Calculated properties

oxygen vacancy near the Al2O3/GaN(0001) interface, 0.8 Å into the amorphous Al2O3 from interface 1, the Ga face, (0001), of GaN against Al2O3, total charge 0, reaction: the O vacancy + H2 → 2 H on its cations | r2SCAN+rVV10 (remark: one path at one site in one model; not checked against measurements) | activation energy of the forward reaction 1.25 eV | reverse barrier 2.14 eV | energy change of the reaction (products minus reactants) -0.89 eV
dangling bond of C3≡Si• type near the SiO2/4H-SiC(11-20) interface, 0.8 Å into the 4H-SiC from interface 1, total charge 0, reaction: Si• + H2 → Si-H + H | r2SCAN+rVV10 (remark: one path at one site in one model; the same calculation in HSE06 missed its lab check) | activation energy of the forward reaction 0.66 eV
missing O atom near the interface of amorphous SiO2 with amorphous InGaZnO4, 0.1 Å into the amorphous SiO2 from interface 2, total charge +1, reaction: H in the O vacancy → the vacancy + H on a nearby anion | DFT (r2SCAN) (remark: one path at one site in one model; not checked against measurements) | activation energy of the forward reaction 1.76 eV | reverse barrier 1.38 eV | energy change of the reaction (products minus reactants) 0.38 eV
a Ga dangling bond (backed by two As and one O) near the interface of Al2O3 on cation-terminated In0.5Ga0.5As(001), 0.5 Å into the In0.5Ga0.5As from interface 1, the upper cation-terminated (001) face of In0.5Ga0.5As against Al2O3, total charge 0, reaction: Ga• + H2 → Ga-H + H | hybrid DFT (HSE06) (remark: one path at one site in one model; the released atom ends up bonded, not free; not checked against measurements) | activation energy of the forward reaction 0.93 eV
SiO2 on Si(110), Si dangling bond (backed by three Si, a centre of the Pb family) near the interface, 0.7 Å into the Si from interface 2, total charge 0, reaction: Si• + HF → Si-F + H | HISS (remark: one path at one site in one model; the released atom ends up bonded, not free; an end point may not be fully relaxed; more than one step, with one saddle converged; the path dips below its start; not checked against measurements) | activation energy of the forward reaction 0.89 eV
an N dangling bond (backed by two Si and one Ga) near the interface of Si3N4 on the polar faces of GaN, 1.4 Å into the amorphous Si3N4 from interface 1, the Ga face, (0001), of GaN against Si3N4, total charge 0, reaction: N• + H2 → N-H + H | HISS (remark: one path at one site in one model; the dangling bond's spin starts on another atom; not checked against measurements) | activation energy of the forward reaction 0.70 eV | reverse barrier 0.68 eV | energy change of the reaction (products minus reactants) 0.02 eV
defect-free O site near the all-amorphous interface of HfO2 on InGaZnO4, 0.7 Å into the amorphous HfO2 from interface 2, total charge +1, reaction: O-H → H on another O, sought towards the channel's middle | DFT (r2SCAN) (remark: one path at one site in one model; the reactants have a lower arrangement; not checked against measurements) | activation energy of the forward reaction 0.12 eV | energy change of the reaction (products minus reactants) -0.52 eV
silicon dangling bond back-bonded to three silicon atoms near the interface of HfO2 with Si(001), 0.6 Å into the Si from interface 1, the upper (001) face of Si against HfO2, total charge 0, reaction: among the atoms of Si• + HF, a step that breaks Si-Si, Hf-F and O-H and forms Si-F, Si-H and O-Hf | DFT (r2SCAN) (remark: one path at one site in one model; a more direct path may be much lower; an end point may not be fully relaxed; more than one step, with one saddle converged; not checked against measurements) | activation energy of the forward reaction 1.40 eV